vdW-DF2 run on PH3 adsorbed on bare ZrN(100), coverage 0.73 per nm², intact (remark: the program warned about an electronic state) finished: shortest bond from adsorbate P to surface Zr = 2.89 angstrom
RPBE on r²SCAN geometries run on TiB2 (space group P6/mmm), Mg migration by the interstitial mechanism (remark: not checked against measurements; may not be converged with the cell's size) finished: highest saddle-point energy along the Mg diffusion path relative to bulk Mg = 12.22 eV
rev-vdW-DF2//r²SCAN+rVV10 run on Si–Co–Si-terminated CoSi2(111) dosed from the pristine state to 8.2 adsorbed I per nm², reaction 1/2 I2(g) → I(surface), 1.10 nm² cell (remark: not checked against measurements) finished: mean differential reaction energy over the range from zero to this coverage = -1.20 eV, coverage-averaged reaction energy, 3.6 nm⁻² → this coverage = -1.00 eV
r²SCAN+rVV10 run on polar orthorhombic (Pca21) HfO2 with Al on 6.25% of the cation sites and H on 3.12% of the anion sites, stress-free, one quasi-random Hf30Al2O62H2 cell, uniform polarization reversal with oxygen crossing the cation planes, through Pbcm finished: average anion displacement relative to the cations = 0.738 angstrom, effective charge of an anion over its travel = -2.04 e
ωB97X-D3(BJ) run on transition state for the gas-phase addition reaction RuOF4 + HF → Ru(OH)F5, singlet path (remark: spin-contaminated) finished: breaking H–F bond length = 1.27 angstrom, breaking-bond H-F MBO = 0.35, Ru-F distance (forming bond) = 2.03 angstrom, Mayer bond order of the developing ruthenium–fluorine bond = 0.58, H-O distance (forming bond) = 1.15 angstrom, Mayer bond order of the developing hydrogen–oxygen bond = 0.56
PBE0-D3(BJ)/SMD//B3LYP-D4 run on Zr-O bond breaking by HF(aq) plus H3O⁺(aq) in ZrO2 modeled as a Zr(OH)3-OZr(OH)3 cluster, 3 further explicit waters, etchant at 1 mol/L, its parts already together, a path on which the metal first binds the new group (remark: this method missed its lab check; includes the metal's uptake of water; the metal may hold too few waters; forms with a further bridge, which can be much lower, were left out) finished: Gibbs energy ΔG of the post-reactive complex relative to the reactants at infinite separation (25 °C) = -129.0 kJ mol⁻¹
r²SCAN+rVV10 run on SrTiO3 perovskite, (111) film at +2% biaxial strain, space group Cc, pseudocubic axes a ≤ b ≤ c (remark: this method missed its lab check; functionals give different space groups; the cell is polar, so this may be a frozen ferroelectric's response; r2SCAN+rVV10 missed a lab check of how strain shifts anatase's soft mode; omits the quantum motion that keeps real SrTiO3 non-polar) finished: relative weight of the soft mode in the phonon part of the permittivity (E ∥ a) = 0.14, soft-mode fraction of the ionic dielectric constant along b = 0.31, c-axis soft-mode contribution normalized to the c-axis ionic dielectric constant = 0.31
HSE06 run on zircon-type HfSiO4, Sb on the Hf site, charge 0, spin 1/2, about D2d symmetry, nucleus: O with 1 Si at 1.62 Å, 1 Hf at 2.11 Å and 1 Sb at 2.31 Å, 2.31 Å from the atom with the most spin, mean of 4 alike (remark: this charge is never the stable one) finished: isotropic part of the ¹⁷O hyperfine tensor = -21.8 MHz, axial component of the ¹⁷O hyperfine tensor, (A∥ − A_iso)/2 = -9.02 MHz, ¹⁷O quadrupole coupling constant = 3.29 MHz, asymmetry parameter of the electric-field-gradient (EFG) tensor = 0.65, Voronoi atomic spin population ρ = 0.054 electrons, atomic s spin population ρs (PAW sphere) = 0.003 electrons
rev-vdW-DF2 run on SiH3SiH2SiH2 adsorbed on Si-terminated tetragonal MoSi2(112) precovered with 1.8 C6H6 per nm², 1.65 nm² cell (remark: this method missed its lab check on clean surfaces; an adsorbed state may be short-lived) finished: formation energy referenced to gas-phase SiH4 and H2 = -0.84 eV
PBEsol run on Zn segregated to the coincidence interface between Cu(111) and Ti(0001), one solute atom per 0.66 nm², matched at 4:3 surface cells, rotated by 30°, Ti strained by -0.6% and -0.6% (remark: the same calculation in r2SCAN missed its lab check; an idealized interface, with no sites tried inside the Ti; the conductor would break within itself first) finished: change in Griffith work of interfacial separation per solute atom (Rice-Wang, negative if embrittling), solute on the copper fracture surface = -0.24 eV
ωB97M-V/SMD//B3LYP-D4 with no outer waters run on [PtCl(OH)2(H2O)]⁻ anion in water, square planar, singlet finished: Pt IAO atomic charge = 0.75 e, IAO charge q(Cl) of the ligand atom = -0.66 e, IAO charge per coordinated OH group (avg.) = -0.63 e, net charge of the inner-sphere water molecule in the intrinsic atomic orbital basis = 0.17 e, intrinsic atomic orbital (IAO) charge of the most positive hydrogen = 0.440 e
LAK on r²SCAN geometries run on α-Ga2O3:Nb (R-3c) with Nb_Ga on 6.25% of Ga sites, 2.6×10²¹ cm⁻³, periodic array of neutral dopants, at the undoped r2SCAN lattice, no spin-orbit coupling (remark: not checked against measurements) finished: mean energy of the lowest minority-spin Nb d level in the conduction band above the valence band edge = 5.97 eV, lower band edge of the lowest minority-channel Nb d resonance in the conduction band with respect to the VBM = 5.77 eV, top of the lowest minority-spin Nb d level in the conduction band above the valence band edge = 6.09 eV, filling of the lowest minority-spin Nb d level in the conduction band = 0.0 %, Nb site-projected fraction of the lowest minority-channel Nb d-like CB state = 77 %
r2SCAN run on cubic diamond (C), Sn substitutional adjacent to a Mg substitutional, in its lowest form at each charge finished: transition level ε(0/-) measured from the VBM = 4.12 eV, pressure coefficient of ε(0/-1) − EV = 10 meV/GPa, shift per unit pressure of the (0/-1) trap depth measured from the conduction band edge, EC − ET = -5 meV/GPa
PW6B95-D3(BJ)//ωB97X-D3(BJ) run on vapor-phase oxidative insertion of the acetylacetonate complex Rh(acac) into HF yielding RhH(acac)F, acac: acetylacetonate (remark: the same calculation in ωB97M-V missed its lab check on activation energies; a ground state's spin is unsure) finished: activation enthalpy at 298 K relative to the separated reactants on the triplet surface = 53.8 kJ mol⁻¹
HSE06 run on rutile TiO2, Ni on the Ti site, net spin 1 μB at charge +1 and 0 μB at charge 0 (remark: one charge is never the lowest (negative U); the spin is unsure; the same atoms are lower as another defect; depends on the cell's size) finished: configuration-coordinate difference ΔQ between the q = +1 and q = 0 equilibrium geometries = 3.20 amu^½ Å, max. atomic displacement, +1/0 = 0.30 angstrom
r2SCAN run on WC (space group P-6m2), Cl trapped at a vacancy of C, Cl next to 6 W and 8 C, including the vacancy's formation, Cl taken from HCl with release of H2, removed C referred to the pure element (remark: not checked against measurements) finished: energy of solution ΔE_sol (ZPE not included) = 4.24 eV, solution energy E_sol including zero-point energy = 4.28 eV
r²SCAN molecular dynamics run on H-passivated 2×1 Si(100) surface with each dimer atom capped by a single H, one impact of a neutral 25 eV Kr atom, incident along the normal, aimed at a point 0.1 Å from the highest Si atom, on a line that passes 0.58 Å from H 1.4 Å above the top and 0.10 Å from Si at the top, slab at 0 K (remark: not checked against measurements; not converged with the k-mesh; one trajectory, not a mean) finished: number of slab bonds broken and not re-formed between the remaining atoms after relaxation = 4, number of bonds created between the surviving slab atoms after relaxation = 5
transition-state theory with Eckart tunneling on CCSD(T)//ωB97X-D3(BJ) run on the gas-phase protolysis SiH2I2 + CH3CH(CH3)OH → SiHI2OCH(CH3)2 + H2 (remark: the same calculation in ωB97M-V missed its lab check on rates; its basis overbinds saddles with such heavy atoms, so the barrier is probably too low) finished: decadic logarithm of the reaction rate constant in cm³ per molecule per second at 100 °C in the high-pressure limit = -30.8, decadic logarithm of the reaction rate constant in cm³ per molecule per second at 200 °C in the high-pressure limit = -27.7, decadic logarithm of the reaction rate constant in cm³ per molecule per second at 300 °C in the high-pressure limit = -25.6, decadic logarithm of the reaction rate constant in cm³ per molecule per second at 400 °C in the high-pressure limit = -24.1
binary-encounter-Bethe (BEB) theory on G0W0 levels//ωB97X-D3(BJ) run on gaseous NbCl4, name: niobium tetrachloride (remark: not checked against measurements) finished: maximum total ionisation cross section by electron impact = 18.0 Å², electron energy at the ionization cross section maximum = 69 eV
r²SCAN+rVV10 run on SiO2(101) (α-cristobalite, 4.9 single silanols/nm²), band of the O-H stretch of weakly hydrogen-bonded OH bonded to Si (the higher in wavenumber of 2 such; 2 modes per cell) at the reacting site before the step Ru(chd)(CO)3 → Ru(chd)(CO)2* + CO (chd = 1,3-cyclohexadiene), 1.6 nm² cell finished: bond length averaged over the stretching bonds = 0.964 angstrom, longitudinal interatomic force constant (Cartesian IFC) of the bond = 48.9 eV/Å², length of the H···O hydrogen bond = 2.55 angstrom
r²SCAN+rVV10 run on m-HfO2(-111) surface, adsorbate-free, reaction MgCp2 → Mg(C5H5)* + C5H5* (dissociative adsorption), 1.31 nm² cell (remark: this method missed its lab check on barriers; a lower path may exist) finished: activation energy from the adsorbed state = 0.35 eV, saddle-point energy relative to the reactant asymptote = -0.73 eV, reverse activation energy = 1.34 eV, overall activation energy (maximum energy increase from any state to any later state) = 0.35 eV
PBEsol on HSE06 geometries run on ordered Hf0.5Zr0.5O2 (space group Pc, No. 7), vacancy on the O sublattice adjacent to Y on the Zr site, polar orthorhombic phase, Hf and Zr in alternate (001) planes, charge 0, spin 1/2, on the O site with 1 Hf and 2 Zr at a mean 2.11 Å, about C1 symmetry, nucleus: Hf with 6 O at 2.03 to 2.20 Å, with the most spin (remark: the isotropic part lacks core polarization) finished: isotropic component of the ¹⁷⁷Hf hyperfine tensor = 138 MHz, ¹⁷⁷Hf anisotropic hyperfine parameter b (A∥ = a + 2b) = 10.3 MHz
HSE06 run on zincblende Si0.5Ge0.5, H interstitial adjacent to Ga on the Si site, an ordered alloy, charge -1, spin 1/2, about Cs symmetry, nucleus: Ge with 4 Si at 2.39 to 2.40 Å, 5.8 Å from the atom with the most spin, mean of 2 alike (remark: this charge is never the stable one; probably depends on the cell's size; the isotropic part lacks core polarization) finished: ⁷³Ge hyperfine principal value A1 (ordered by increasing magnitude) = -17.3 MHz, germanium-73 hyperfine tensor eigenvalue with the middle absolute value = -17.5 MHz, germanium-73 hyperfine interaction along the principal axis of strongest coupling = -18.2 MHz
RPBE//r²SCAN+rVV10 run on F-covered bixbyite In2O3(111) with 3.4 F atoms per nm², reaction In(OiPr)* + 2 F* → In vacancy + InF2(OiPr)(g) at a top In atom (originally bonded to 3 O and 3 F), 1.78 nm² cell (remark: not checked against measurements) finished: energy cost of releasing the etch product from the surface into the gas phase = 3.74 eV